Calculated properties

Q: What does HSE06 give for ordered GaP₀.₂As₀.₈ in No. 160?
A: The computed bandgap is 1.25 eV.
Measurements on GaP0.2As0.8 (alloy, F-43m) find a band gap of 1.67 eV (polycrystal, 1e+17 carriers per cm³, 300 K, direct, electroreflectance).

Q: What does vdW-DF-cx give for Ni₃Pd₃CoV in No. 115 (remark: doubtful)?
A: The DOS near E_F (about ±0.4 eV) is 1.282 states/eV per atom, the electron spin polarization in an energy window around E_F is -60.93 % and the maximum site-projected spin moment is 1.868 μ_B.

Q: What does r2SCAN give for the (11-20) surface plane of wurtzite MgTe (thickness t = 13.8 Å)?
A: The EA is 2.88 eV.

Task: estimate the PET-OMat-S (machine-learned potential) result for WCrNb₅TiC₄ in No. 6.
Answer: Voigt–Reuss–Hill shear modulus 102.8 GPa, E_Hill 267.9 GPa, frequency of the highest optical mode at Γ in the computed cell 668.4 cm⁻¹ and formation energy referenced to the Pm phases of TiNb₅W₂C₄ and TiNb₅Cr₂C₄ 6.786 meV/atom

Q: What does PBE give for a neutral Hf-site vacancy (V_Hf) (8-fold site) in SnHf₂SiO₈ in No. 119 (24-atom supercell, elemental reference states)?
A: The formation enthalpy is 17.29 eV.

Q: What does PBEsol give for Ga-site In (In_Ga) (site 1 of 6) in ordered GaP₀.₅As₀.₅ in No. 156 (1 of 18 replaced)?
A: The length of lattice vector a is 3.925 Å, the cell parameter along the c axis is 19.45 Å, the ⟨d⟩ from the doped site to its 4 NNs is 2.571 Å and the change in cell volume per atom is 1.276 %.

Task: estimate the r2SCAN result for the (100) surface plane of NbHfNO₃ in No. 4 (thickness t = 14.9 Å).
Answer: computed direct band gap 2.924 eV

Task: estimate the revPBE result for a film, in (0001) orientation, of TaSi₂ (≈9 Å thick, Si → Al substitution at the outermost Si sites).
Answer: work function 4.06 eV

Task: estimate the PBE result for the (11-20) surface plane of NiCoRu in No. 156 (thickness t = 5.2 Å).
Answer: DOS near E_F (about ±0.2 eV) 1.677 states/eV per atom, electron spin polarization in an energy window around E_F -22.89 % and maximum site-projected spin moment 1.893 μ_B

Q: What does r2SCAN give for the (010) surface plane of InCu₂LaO₄ in No. 12 (thickness t = 9.1 Å)?
A: The ionization energy is 4.00 eV.

Q: What does rigid-ion Morse (force field) give for SnGeSi₂O₈ in No. 1?
A: The Θ_D (elastic) is 301.1 K.

Q: What does PBEsol give for the (11-20) surface of NbSiC2 in R3m (4.8 Å film)?
A: The DOS near E_F (about ±0.2 eV) is 0.269 states/eV per atom.